With r2SCAN, we obtain for Sr2TcO4 in I4/mmm an extinction coefficient κ (λ = 589 nm) of 0.097, a refractive index n (λ = 193 nm) of 2.242 and an extinction coefficient κ (λ = 193 nm) of 0.728. With SCAN, we obtain for ordered Tl$_{2}$Cd$_{0.5}$Hg$_{0.5}$SiSe$_{4}$ in No. 111 (remark: doubtful) an extinction coefficient κ (λ = 589 nm) of 0.427. With PBEsol, we obtain for diiron silicide in No. 189 (remark: doubtful: two programs disagree under PBEsol) an extinction coefficient κ (λ = 589 nm) of 3.534 and an extinction coefficient κ (λ = 193 nm) of 2.134. With BEEF-vdW, we obtain for Y2Zn17 in R-3m (+2.4% biaxial strain in the (0001) plane) (remark: doubtful) an extinction coefficient κ (λ = 589 nm) of 5.316. With LAK, we obtain for ordered CdSnS$_{0.5}$Te$_{1.5}$ in No. 99 (at the lattice parameters of Pb$_{2}$Sn$_{2}$STe$_{3}$) (remark: doubtful) an extinction coefficient κ (λ = 589 nm) of 2.007. With r2SCAN, we obtain for Lu2MoWN6 in R3 (remark: doubtful: two programs disagree under PBEsol) an extinction coefficient κ (λ = 589 nm) of 0.981. Calculations on ordered W$_{0.75}$Mo$_{0.25}$O$_{3}$ in No. 107 with SCAN (remark: doubtful) yield an extinction coefficient κ (λ = 589 nm) of 0.518. With PBEsol, we obtain for KBaHgSb in F-43m (remark: doubtful) an extinction coefficient κ (λ = 589 nm) of 3.859.